DFT results

compound & symmetry & method & remark & result \\
\hline
HfZrMoCu & F-43m, cubic & r2SCAN & - & elastic constant (C11) 216 GPa; elastic constant (C12) 116 GPa; elastic constant (C44) 67.6 GPa \\
Mg$_5$Zn$_2$ & C2/c, monoclinic & r2SCAN & elastically unstable & elastic constant (C11) 54.6 GPa; elastic constant (C12) 27.8 GPa; elastic constant (C13) 30.3 GPa; elastic constant (C22) 62.4 GPa; elastic constant (C23) 36.0 GPa; elastic constant (C33) 90.8 GPa \\